{"formula": "CoPtCuAl5 (1 1 0)", "sg": "P4mm", "case": "film thickness 4.0 Å", "xc": "r²SCAN", "average nearest-neighbor distance [Å]": 2.517, "slab thickness between the outermost nuclei [Å]": 2.445, "smallest interatomic separation [Å]": 2.451}